Calculated properties

* NASICON-type RbSn2(PO4)3, N incorporated on the O sublattice, site 18f at 0.09 0.86 0.7: DFT-HSE06 transition level above valence band (+1/0) 1.32 eV, transition level below conduction band (+1/0) 4.38 eV, transition level above valence band (0/-1) 3.10 eV, transition level below conduction band (0/-1) 2.60 eV
* zincite (zinc(II) oxide), Cl–vacancy defect pair (Cl_O–Vac_Zn): DFT-HSE06 transition level above valence band (+1/0) 0.41 eV, transition level below conduction band (+1/0) 2.12 eV, transition level above valence band (0/-1) 0.77 eV, transition level below conduction band (0/-1) 1.76 eV